F-covered monoclinic ZrO2(-111), 18.0 F atoms/nm², ligand transfer F* + AlH(CH3)2 → H* + AlF(CH3)2, which hands H to a top Zr atom (originally bonded to 5 F and 3 O), cell area 1.33 nm² by r2SCAN+rVV10 (remark: the saddle may be that of another motion; the starting site has a lower form; the surface is metastable, as it has a lower form) → Bader charge of the reacting Zr atom at the transition state 2.72 e, Bader charge of the reacting F atom at the transition state -0.86 e, Bader charge of the reacting Al atom at the transition state 2.40 e, Bader charge of the reacting H atom at the transition state -0.51 e
bixbyite-structure In2O3(111) surface hydroxylated with 3.4 bridge-bonded OH per nm², reaction O-H* + O-ZnEt* → (O)2Zn* + C2H6 (later ligand exchange; following O-H* + ZnEt2 → O-ZnEt* + C2H6; the grafted Zn is bonded to one O and one OH of the surface), surface supercell of 1.78 nm² by transition-state theory on HSE06-D3(BJ)//r2SCAN+rVV10 (remark: r2SCAN+rVV10 missed its lab check on barriers; may be largely strain) → log10 of the rate constant of crossing the barrier in s⁻¹ (100 °C) -8.7, log10 of the rate constant of crossing the barrier in s⁻¹ (200 °C) -4.3, log10 of the rate constant of crossing the barrier in s⁻¹ (300 °C) -1.4, log10 of the rate constant of crossing the barrier in s⁻¹ (400 °C) 0.7
acid hydrolysis of the Ge–Si bond in the SiGe cluster model GeH2(OH)-SiH3 by aqueous H3O⁺, explicit solvation by 3 further H2O, 1 mol dm⁻³ etchant, associative mechanism as an alternative to the lowest route found by DLPNO-CCSD(T)/CBS//B3LYP-D4 plus ωB97M-V/SMD solvation (remark: this method missed its lab check; rough, as a constrained structure stands in for a saddle; probably too high, as the hydronium must stay beside the bond; ωB97M-V's barriers for Ge and SiGe are far above those from measured etch rates) → Gibbs energy barrier at 25 °C (largest rise from the reactants or any minimum reached first) 216.3 kJ/mol
gaseous BCl3(NMe3), name: trichloro(trimethylamine)boron by G0W0@ωB97X-D3(BJ)//ωB97X-D3(BJ) → binding energy of occupied level 7 (counted from the highest, with levels of like energy grouped) 14.4 eV, binding energy of occupied level 8 (counted from the highest, with levels of like energy grouped) 14.6 eV, binding energy of occupied level 9 (counted from the highest, with levels of like energy grouped) 15.6 eV, binding energy of occupied level 10 (counted from the highest, with levels of like energy grouped) 16.1 eV, binding energy of occupied level 11 (counted from the highest, with levels of like energy grouped) 17.4 eV, binding energy of occupied level 12 (counted from the highest, with levels of like energy grouped) 18.6 eV
Ru at the Σ9 (114)[1-10] symmetric tilt grain boundary in fcc Rh, substituting for Rh, 3.26 solute atoms per nm² by PBEsol + Landauer transport (remark: the same calculation in r2SCAN missed its lab check on pure metals' clean boundaries; may not be converged) → specific resistance added to the clean boundary's 0.033 fΩ m², specific resistance 0.452 fΩ m², mean electron reflection probability 51.6 %, Landauer conductance per area 1.141 ×10¹⁵ S/m²
a free-standing (001) film of 6 cation layers cut from monoclinic (P21/c) ZrO2, 2×1 cell, bare, doped with 2 In for Zr and 1 O vacancy per 54 Å² cell, dopants in the middle layers by r2SCAN+rVV10 (remark: not checked against measurements; the doped film is only metastable) → solution energy (taking up bixbyite In2O3 and giving off monoclinic ZrO2) 0.910 eV per In, magnitude of the change on doping in the vacuum-level step 0.32 eV
a C vacancy near the interface of nitrided SiO2 on the polar faces of 4H-SiC, 5.8 Å into the 4H-SiC from interface 2, the C face, (000-1), of 4H-SiC against nitrided SiO2, at a site bonded to 4 Si by r²SCAN (remark: one site in one model; the same calculation in HSE06 missed its lab check) → effective correlation energy U (charge +1) 0.25 eV, effective correlation energy U (charge 0) 0.94 eV, effective correlation energy U (charge -1) 0.04 eV
germanium (100) surface in the 2×1 reconstruction with one iodine atom at each end of every dimer, etch step (*Ge)2(*GeI)GeI + HI(g) → (*Ge)(*GeI)GeI2 + *GeH (HI breaking the Ge-Ge back bond), in-plane cell area of 1.28 nm² by RPBE//r2SCAN+rVV10 (remark: not checked against measurements) → adsorption energy before reaction (negative if bound) 0.11 eV, reaction energy (from the separated reactants to the product) 1.96 eV, reaction energy (from the separated reactants to the product, at the best site found) 1.84 eV
amorphous indium-zinc oxide (5:1 In:Zn), O atom (bonded to 2 In and 2 Zn at 2.01 to 2.09 Å), non-defective cell, melt-quench realization 3 by r2SCAN with semicore states (remark: such values missed their lab check; a learned potential made the glass) → quadrupole coupling C_Q of ¹⁷O 3.13 MHz
Si–O bond cleavage in Si(OSiH3)(OH)2-OSiH3 (a cluster model of SiO2) by H3PO4 in aqueous solution, 4 additional explicit H₂O, etchant at 1 mol L⁻¹, associative reaction path by ωB97M-V/SMD//B3LYP-D4 (remark: this method missed its lab check) → electronic energy of the reactant complex relative to the separated reactants -53.1 kJ/mol, electronic energy of the first transition state relative to the separated reactants (Si-O forms) -19.2 kJ/mol, electronic energy of the first intermediate relative to the separated reactants (adduct) -22.5 kJ/mol, electronic energy of the second transition state relative to the separated reactants (H transfer) -8.1 kJ/mol, electronic energy of the second intermediate relative to the separated reactants (adduct) -9.8 kJ/mol, electronic energy of the third transition state relative to the separated reactants (Si-O breaks) -7.1 kJ/mol
polar Pca2₁ phase of ZrO2 with 6.25 cat.% Ge and 6.25 cat.% Sn, stress-free, single Zr28Ge2Sn2O64 special quasirandom structure, collective polarization reversal through the Pbcm intermediate with oxygen crossing the cation planes by HSE06 on r2SCAN+rVV10 geometries → theoretical band gap (at the transition state) 5.10 eV
hydroxylated (-111)-oriented monoclinic HfO2 surface with 2.3 × 10¹⁴ terminal and 2.3 × 10¹⁴ bridging OH per cm², band of the O-H stretch of OH bonded to two Hf (3 modes per cell) at the reacting site before the step O-H* + O-Hf(OH)3* → (O)2Hf(OH)2* + H2O (earlier: HfCl4 binds at O-H and loses Cl as HCl, then H2O replaces the grafted group's Cl with OH, releasing HCl (three times)), simulation cell of 1.3 nm² by r2SCAN+rVV10 (remark: not checked against measurements) → infrared intensity (per cell, field normal to the surface) 5.6 km/mol
SiH2Cl2 adsorbed on unpassivated 4H-SiC(11-20), coverage 0.93 per nm², reacted: split into SiH2Cl (on C and Si) and Cl (on Si), 1 Si-Cl bond opened by RPBE-D3//r2SCAN+rVV10 (remark: the same calculation in r2SCAN+rVV10 missed its lab check; other products may be lower) → reactive adsorption energy from the gas (negative if exothermic) -2.96 eV
HfSiO4 in I41/amd, P on Si's site next to Ti on Hf's site, charge 0, spin 1/2, about C2v symmetry, nucleus: O with 1 Si at 1.62 Å, 1 Hf at 2.10 Å and 1 Ti at 2.14 Å, 2.14 Å from the atom with the most spin, mean of 2 alike by HSE06 → principal ¹⁷O hyperfine value (smallest in size) -1.32 MHz, principal ¹⁷O hyperfine value (middle in size) 3.04 MHz, principal ¹⁷O hyperfine value (largest in size) 4.12 MHz, core-polarization part of the isotropic ¹⁷O hyperfine coupling 0.11 MHz
β-gallium oxide, complex of lithium at the gallium position and titanium at the gallium position (Li_Ga–Ti_Ga), charge 0, spin 1/2, on the Ga site with 4 O at a mean 1.84 Å and the Ga site with 6 O at a mean 2.00 Å, about C1 symmetry, nucleus: Ga with 4 O at 1.83 to 1.86 Å, 3.31 Å from the atom with the most spin by PBEsol on HSE06 geometries → net spin on the atom (in its Voronoi cell) -0.001 electrons
amorphous indium-zinc oxide (1:2 In:Zn), Zn atom (neighbours O at 1.94, 2.03, 2.08, 2.11 and 2.16 Å; nearest metal Zn at 2.68 Å; 2.79 Å from the defect) at interstitial H (charge +1; as a hydroxyl; nearest metals Zn at 2.2 Å, In at 2.5 Å, In at 2.7 Å, Zn at 2.8 Å and Zn at 2.9 Å) by HSE06 on r2SCAN geometries (remark: such values missed their lab check; a learned potential made the glass) → quadrupole coupling C_Q of ⁶⁷Zn -14.6 MHz, field-gradient asymmetry η 0.71
Ni substituting for Ru at the coincidence interface of RuAl(110) with O-terminated α-quartz SiO2(0001), substituting on the most compressed Ru site, one solute atom per 1.26 nm², matched at 10:6 surface cells, rotated by 0°, SiO2 strained by 1.1% and -1% by r²SCAN (remark: not checked against measurements; an idealized interface, with no sites tried inside the SiO2; the partner has distorted; the host has moments that may be an artifact; the interface was relaxed in a higher electronic state) → segregation energy from a substitutional site in bulk RuAl (negative if bound) 0.05 eV
antipolar orthorhombic (Pbca) ZrO2 with Sc on 12.5% of the cation sites and compensating vacancies on 3.12% of the O sites, clamped to the polar phase's (001) plane at -2% biaxial strain, in its own lowest orientation, one quasi-random Zr28Sc4O62 cell by r²SCAN (remark: not checked against measurements) → shortest edge of the pseudocubic cell 4.972 Å, middle edge of the pseudocubic cell 5.146 Å, longest edge of the pseudocubic cell 5.258 Å
amorphous gallium-zinc oxide (1:5 Ga:Zn), Zn atom (bonded to 3 O and 1 H; to 4 O without the defect; 1.71 Å from the defect) (the higher in coupling of 2 such) at an O vacancy holding two H (charge 0; as two H on metals; the missing O was bonded to 1 Ga and 3 Zn; nearest metals Ga at 1.8 Å, Zn at 2.0 Å, Zn at 2.7 Å, Zn at 2.8 Å and Zn at 3.1 Å) by r²SCAN (remark: such values missed their lab check; a learned potential made the glass) → quadrupole coupling C_Q of ⁶⁷Zn 10.1 MHz, field-gradient asymmetry η 0.53
amorphous Si3N4 slab bearing 4.3 NH2 and 4.3 NH per square nanometer of surface, etch step (*N)3Si(NH2) + HF(g) → (*N)3SiF + NH3(g) (HF replacing NH2, with a neighbouring group of the surface as the proton's relay), reacting Si initially has N nearest neighbors at 1.72, 1.75, 1.77 and 1.77 Å and loses its bond to the one at 1.72 Å, 1.16 nm² cell by transition-state theory on r2SCAN+rVV10 (remark: this method missed its lab check on barriers; its edge-sharing tetrahedra may be unusually reactive; one patch of a glass that a learned potential made; one site of one small amorphous model; the surface is metastable, as it has a lower form) → log10 of the rate of crossing the barrier in s⁻¹ (from the gas at 1 Torr, per free site, 250 °C) -1.8, log10 of the rate of crossing the barrier in s⁻¹ (from the gas at 1 Torr, per free site, 600 °C) -0.4, log10 of the rate constant of crossing the barrier in s⁻¹ (from the adsorbed state, 25 °C) -10.3, log10 of the rate constant of crossing the barrier in s⁻¹ (from the adsorbed state, 250 °C) -0.7, log10 of the rate constant of crossing the barrier in s⁻¹ (from the adsorbed state, 600 °C) 4.3
calcium and tungsten co-doped HfO2, monoclinic P21/c polymorph, 3.12% and 3.12% of cation sites respectively, 0 GPa, Hf30CaWO64 quasirandom supercell, single configuration by HSE06 on r2SCAN+rVV10 geometries (remark: not checked against measurements) → highest filled level relative to the polar Pca21 phase's (aligned at the anions) 0.00 eV, lowest empty level relative to the polar Pca21 phase's (aligned at the anions) -0.13 eV
parallel bilayer of H-WTe2 on HfS2 in AbC AbA stacking, atomic planes listed from the bottom, A/B/C for anions, layers strained to share one in-plane unit cell by optB86b-vdW (remark: not checked against measurements; rough, as the gap is nearly or fully closed; sensitive to the choice of valence shells) → interlayer spacing between the facing atomic planes 3.173 Å
Ni(CH2CHCH2)2 adsorbed on Al/Ni-terminated NiAl(110) precovered with 6.4 CH3 per nm², 0.94 nm² cell by optB88-vdW//rev-vdW-DF2 (remark: the same calculation in rev-vdW-DF2 missed its lab check on clean surfaces) → adsorption energy (negative if bound) -0.80 eV
H-terminated Si0.5Ge0.5(100)-(2×1) surface with one H per dimer atom, etch step (*Ge)SiF3 + HF(g) + H2O(g) → *GeH + H2O(g) + SiF4(g) (HF breaking the last Si-Ge back bond, with H2O as the proton's relay; once the site has reacted with 2 HF), site with one Si atom initially bonded to three F (1.58, 1.59, 1.59 Å) and one Ge (2.37 Å), 1.22 nm² surface cell by rev-vdW-DF2//r2SCAN+rVV10 (remark: r2SCAN+rVV10 missed its lab check on barriers; a lower path may exist; one random arrangement of the alloy) → activation barrier (from the adsorbed state) 1.07 eV, transition-state energy (relative to the separated reactants) 0.30 eV, reverse barrier (from the adsorbed products) 1.95 eV